DFT results

## Sc$_{2}$GaN$_{3}$ (space group #36)
PET-OMAD-S (machine-learned potential) results
remark: doubtful: the cell and its end members may not have kept one structure
energy of mixing from GaN and ScN in the P63mc structure: 109.3 meV/atom